Simulation summary

| formula | symmetry | system | functional | remark | result |
|---|---|---|---|---|---|
| normal Si-Si bond in the near-interface region of SiO2 on (001)-oriented Si (model 3) | - | 1.6 Å into the Si from interface 1, total charge 0, reaction: Si-Si + HCl → Si-Cl + H-Si | RPBE | one path at one site in one model; more than one step, with one saddle converged; not checked against measurements | forward activation energy 1.39 eV; E_a,rev 0.80 eV |
| α-aluminum(III) oxide | - | pair made of the H interstitial and Zn at the Al position, μ_tot(q = 0) = 0 μB, μ_tot(q = -1) = 1 μB, q = 0 in a metastable atomic configuration | DD-r2SCAN | one charge is never the lowest (negative U); such values missed their lab check | vertical photoionization energy for electron emission from charge state -1 7.24 eV; E_em^vert (h⁺ capture, initial q = -1) 2.91 eV |
| a 2-atom Re cluster on bare RuAl(110) | - | lowest heaped or upright form | GGA-PBEsol | - | shortest Re-Re bond length in the cluster 2.24 angstrom; nearest-neighbor distance to a surface Ru atom 2.37 angstrom; Bader charge transfer from the cluster to the support (positive when the cluster loses electrons) -0.45 e; net Hirshfeld spin moment of the cluster 2.6 μ_B; adhesion energy from a single-point free-cluster reference at the supported geometry (positive if bound) 6.00 eV |
| Mo(CO)6/GaAs(110), clean surface | - | molecular adsorption, coverage 0.74 nm⁻² | r2SCAN+rVV10 | this method missed its lab check | adsorption energy, defined as E(adsorbate/surface) − E(surface) − E(free adsorbate) -0.57 eV |
| interstitially incorporated Rh in amorphous SrTiO3 | - | defect charge 0, energetically preferred site of each cell, arithmetic mean over cells | r2SCAN meta-GGA | not checked against measurements; a learned potential made the glass | insertion energy relative to bulk Rh 2.51 eV; solution energy with a gas-phase Rh atom as reference -2.90 eV |
| indium gallium oxide (amorphous, 2 In per 1 Ga) | - | O atom (bonded to 3 In and 1 Ga at 1.91 to 2.30 Å), pristine, quenched model 6 | r2SCAN meta-GGA | such values missed their lab check; a learned potential made the glass | ¹⁷O C_Q -2.25 MHz; η_Q 0.81 |
| monoclinic ZrO2 | P21/c | Hf on Zr's site next to Mg on Zr's site, charge -1, spin 1/2, about C1 symmetry, nucleus: O with 1 Hf at 2.05 Å and 2 Zr at 2.08 to 2.21 Å, 2.68 Å from the atom with the most spin | HSE06 hybrid DFT | this charge is never the stable one | isotropic ¹⁷O hyperfine constant A_iso -12.1 MHz; ¹⁷O dipolar hyperfine coupling T (A∥ = a_iso + 2T) -9.39 MHz; net unpaired spin inside the atomic Voronoi polyhedron 0.053 electrons; PAW-sphere s spin population of the atom 0.002 electrons; atomic p spin population ρ_p (PAW sphere) 0.048 electrons |
| Al2O3 on GaN(0001) | - | N atom (bonded to 3 Ga at 1.84 to 1.85 Å; 2.1 Å from the defect's centre; 6.1 Å into the GaN from the interface at the N face (000-1) of GaN) at a Ga vacancy (charge -3; 6.1 Å into the GaN from the interface at the Ga face (0001) of GaN) in a stack | HSE06 ΔSCF | atoms' shifts narrowly missed their lab check; one small model of the interface; the glass has partly ordered | N 1s core-level shift (CLS) referenced to the same atom in the defect-free cell -2.43 eV |
| cyclo-C(CH2C)CHCHCHCH adsorbed on Ir(100) | - | - | rev-vdW-DF2 | this method missed its lab check | formation energy referenced to gas-phase CH4 and H2 4.69 eV |
| gallium zinc oxide (amorphous, 5 Ga per 1 Zn) | - | O atom (bonded to 3 Ga; 3.91 Å from the defect) at interstitial H (charge +1; as a hydroxyl; nearest metals Ga at 2.4 Å, Ga at 2.5 Å, Ga at 2.5 Å, Zn at 3.0 Å and Ga at 3.1 Å) | r2SCAN meta-GGA | not checked against measurements; a learned potential made the glass; without the cell's charged background, about 0.2 eV higher per unit of positive charge; with the core hole its sign may differ | initial-state contribution to the O 1s binding energy shift from the average over O atoms in the defect-free film -0.07 eV; ΔE_B(O 1s, initial state) with respect to the same site in the defect-free cell 0.18 eV |
| solution-phase reaction H3PO4 + AlCl2(AsH2)(H2O) → P(O)(OH)2(OAlCl2(H2O)) + AsH3 (solvent: water) | - | purely implicit solvation in pure water, undissociated molecules at 1 M | LC-ωPBE-D3(BJ)/SMD//B3LYP-D4 | checked against only a few measurements | Gibbs free energy change for the reaction at 25 °C -108.0 kJ mol⁻¹ |
| indium gallium oxide (amorphous, 1 In per 5 Ga) | - | O atom (bonded to 3 Ga at 1.82 to 1.96 Å), pristine, quenched model 8 | r2SCAN meta-GGA | such values missed their lab check; a learned potential made the glass | ¹⁷O C_Q 6.19 MHz; η_Q 0.03 |
| reaction SiH3N(CH3)2* → N(CH3)2* + SiH3* on Si-terminated PtSi(011) (axes b < a < c) precovered with 3.8 N(CH3)2 per nm² | - | periodic surface cell of 1.58 square nanometres | RPBE//rev-vdW-DF2 | it binds differently on the clean surface | TS energy shift, covered minus clean surface, gas-referenced 1.83 eV |
| 2H-tungsten(IV) selenide | - | pair made of P at the Se position and O at the Se position, 2H polytype, at the measured lattice, charge -1, C3v symmetry, local vibrational mode: the 5th highest of 5, mostly of atoms other than the defect's O and P, in a phonon gap | r2SCAN meta-GGA | - | largest single-atom fractional contribution to the mode kinetic energy among the 3 W neighbors 2.07 Å away from the O of the defect 0.23; 2nd largest fractional contribution to the mode kinetic energy among the 3 W neighbours 2.07 Å away from the O of the defect 0.22; fraction of the mode's kinetic energy on a W atom 2.07 Å from the defect's O atom (3rd largest fraction among 3 such atoms) 0.21 |
| gas-phase reaction between Ga(C2H5)3 and CF3 yielding Ga(CH3CH)(C2H5)2 and CHF3 by abstraction | - | - | ωB97X-D3(BJ) | - | Hirshfeld partial charge on the Ga atom of the first product 0.46 e; new C–H bond length in the second product 1.10 angstrom; Mayer bond order (MBO) of the newly formed C–H bond in the second product 0.99; Hirshfeld charge of the carbon atom in the second product 0.21 e |
| zinc-blende SiGe | - | Cd at the Si position, an ordered alloy, charge -1, spin 1/2, about Cs symmetry, nucleus: Ge with 3 Si at 2.36 to 2.39 Å and 1 Cd at 2.52 Å, 4.14 Å from the atom with the most spin, mean of 2 alike | PBEsol on HSE06 geometries | sensitive to the k-mesh | net unpaired spin inside the atomic Voronoi polyhedron 0.031 electrons |
| Ru(cymene)(tmm) adsorbed on Ru(0001) precovered with 1.9 tmm per nm² | - | 1.59 nm² cell, cymene: p-cymene, tmm: trimethylenemethane | rev-vdW-DF2 | - | net Bader charge of the adsorbate -0.05 e; change in surface work function after adsorption -0.20 eV; maximum harmonic vibrational wavenumber of the adsorbate 3117 1/cm |
| amorphous BN (sp²-bonded) containing one interstitial Rh atom | - | q = -1, midgap Fermi level, mean over the most stable site in each supercell | HSE06 on r2SCAN geometries | not checked against measurements; the glass is a bond-switching model; the glass settled further in some cells | solution energy with a gas-phase Rh atom as reference -3.18 eV |
| the second intermediate in the aqueous oxidation of the Si-Ge bond of SiF3-Ge(GeH3)3 (a cluster model of SiGe) by peracetic acid | - | 3 further explicit waters, etchant at 1 mol/L, multistep oxidation; at this point: adduct | B3LYP-D4/C-PCM | - | length of the Si–Ge bond to the leaving group 2.425 angstrom |
| gas-phase conversion of NbI5 to Nb(SiCl3)I4 via silylation by SiHCl3 with release of HI | - | - | ωB97M-V//ωB97X-D3(BJ) | not checked against measurements | enthalpy barrier at 298 K with respect to the free reactants on the singlet potential energy surface 101.0 kJ mol⁻¹ |
| near-surface outward diffusion of atomic N in the Sc-terminated ScSi(010) slab | - | lattice axes ordered c < a < b, the least strongly bound of 5.2 N/nm² adsorbed atoms (3 per cell), the others staying on the surface, from its preferred site 2.15 to 4.3 Å below the surface up to its preferred site in the top 2.15 Å | rev-vdW-DF2 + harmonic transition-state theory | not checked against measurements | common logarithm of the first-order rate constant (s⁻¹) at 200 °C -0.5; common logarithm of the first-order rate constant (s⁻¹) at 300 °C 1.8; common logarithm of the first-order rate constant (s⁻¹) at 400 °C 3.4 |
| HN(CH3)2* dissociation to N(CH3)2* and H* on Mo/Si-terminated t-MoSi2(110) | - | - | r2SCAN+rVV10//rev-vdW-DF2 | the same calculation in rev-vdW-DF2 missed its lab check | reaction barrier measured from the adsorbed reactant 1.47 eV; TS energy vs. gas-phase reactant 0.04 eV |
| zinc-blende indium monophosphide | - | pair made of a P-on-In antisite defect and C at the P position, charge +1, C3v symmetry, local vibrational mode: the 3rd highest of 8 found about its light atoms | PBEsol at r2SCAN's lattice | further local modes may be missing; may lie within the host's longitudinal optical band | harmonic frequency calculated in the 64-atom host supercell with one k-point 336 1/cm |
| gaseous Zr(O)H | - | name: hydridooxozirconium | binary-encounter-Bethe (BEB) theory on G0W0 levels//ωB97X-D3(BJ) | not checked against measurements | total electron-impact ionization cross section at 8 eV 0.207 Å²; total electron-impact ionization cross section at 10 eV 0.605 Å²; total electron-impact ionization cross section at 12 eV 1.31 Å²; total electron-impact ionization cross section at 15 eV 2.73 Å²; total electron-impact ionization cross section at 20 eV 4.49 Å²; total electron-impact ionization cross section at 30 eV 6.38 Å² |
| rutile (titanium(IV) oxide) | - | Ru at the Ti position, charge +1, spin 3/2, about D2h symmetry, nucleus: Ti with 6 O at 1.90 to 2.00 Å, 3.01 Å from the atom with the most spin, mean of 2 alike | HSE06 hybrid DFT | - | net unpaired spin inside the atomic Voronoi polyhedron 0.000 electrons; PAW-sphere s spin population of the atom 0.003 electrons; atomic p spin population ρ_p (PAW sphere) 0.003 electrons; N_d↑ − N_d↓ in the atom's PAW sphere -0.004 electrons |
| h-boron nitride | P63/mmc | B-on-N antisite defect, at the measured lattice, charge -1, spin 1/2, about C3v symmetry, nucleus: B with 3 B at 1.57 Å, part of the defect and with the most spin | DD-PBE0 on HSE06 geometries | - | isotropic ¹¹B hyperfine coupling constant 25.2 MHz; ¹¹B anisotropic hyperfine constant b (A∥ = a + 2b) 24.5 MHz; ¹¹B quadrupolar coupling constant C_Q 4.52 MHz; net unpaired spin inside the atomic Voronoi polyhedron 0.438 electrons |
| the gas-phase ligand exchange HfI4 + TiCl4 → HfClI3 + TiCl3I | - | - | transition-state theory with Eckart tunneling on ωB97M-V//ωB97X-D3(BJ) | not checked against measurements; a lower saddle may exist; overstated, as the saddle lies below the reactants | log10 of the reaction efficiency k/k_coll at 100 °C in the high-pressure limit -4.4; log10 of the reaction efficiency k/k_coll at 200 °C in the high-pressure limit -4.7; log10 of the reaction efficiency k/k_coll at 300 °C in the high-pressure limit -4.8; log10 of the reaction efficiency k/k_coll at 400 °C in the high-pressure limit -4.9 |
| Si(OH)2F-GeH3 dissolved in water | - | prior to attack on the bond marked by the dash | ωB97M-V/SMD//B3LYP-D4 | - | Si-Ge WBO (bond to leaving group) 0.90; IAO charge on the central Si atom 1.64 e; IAO charge on the leaving Ge 0.14 e; HOMO eigenvalue -10.165 eV; LUMO eigenvalue (state may have diffuse character) 0.762 eV |
| the aqueous cleavage of the Ga-N bond of GaCl2(H2O)-NHGa(OH)2(H2O) (a cluster model of GaN) by F⁻ | - | 3 further explicit waters, etchant at 1 mol/L, a path on which the metal first binds the new group | LC-ωPBE-D3(BJ)/SMD//B3LYP-D4 | this method missed its lab check; includes the metal's uptake of water; the metal may hold too few waters; forms with a further bridge, which can be much lower, were left out | complexation free energy at 25 °C (reactant complex minus separated reactants) 9.4 kJ mol⁻¹; free energy of activation from the separated reactants to the first transition state at 25 °C (Ga–F bond formation with 2 hydrogen transfers) 28.1 kJ mol⁻¹; Gibbs free energy of the intermediate (bond intact, new non-water ligand on the metal) relative to the separated reactants at 25 °C 0.5 kJ mol⁻¹; G(TS2) − G(separated reactants) for the Ga–N bond-breaking step at 25 °C 60.9 kJ mol⁻¹; G_rel of the product complex (25 °C, reference: infinitely separated reactants) -23.3 kJ mol⁻¹ |
| Mg3CdTe4 | P-43m | Ti on Mg's site, an ordered alloy | HSE06 hybrid DFT | spin-orbit coupling matters here, and is left out; less sure for a partly filled d or f shell; the host's gap may be too narrow; this method missed its lab check | (+1/0) level relative to the valence band maximum 1.11 eV; donor ionization energy (+1/0) 1.65 eV |
| amorphous Ga2O3 | - | O atom (bonded to 3 Ga; 3.22 Å from the defect) at an O vacancy (charge +2; the missing O was bonded to 3 Ga; nearest metals Ga at 1.9 Å, Ga at 2.2 Å, Ga at 2.9 Å, Ga at 3.0 Å and Ga at 3.2 Å) | LAK on r2SCAN geometries | such values missed their lab check; a learned potential made the glass; includes a lasting rearrangement of the glass | ¹⁷O C_Q 5.80 MHz |
| amorphous Ga-Zn oxide (Ga:Zn = 1:5) | - | O atom (bonded to 1 Ga and 2 Zn; 2.91 Å from the defect) at an O vacancy holding one H (charge +1; as H on metal; the missing O was bonded to 1 Ga and 3 Zn; nearest metals Ga at 1.8 Å, Zn at 2.0 Å, Zn at 2.5 Å, Zn at 2.7 Å and Ga at 3.2 Å) | HSE06 on r2SCAN geometries | such values missed their lab check; a learned potential made the glass | ¹⁷O C_Q 4.13 MHz |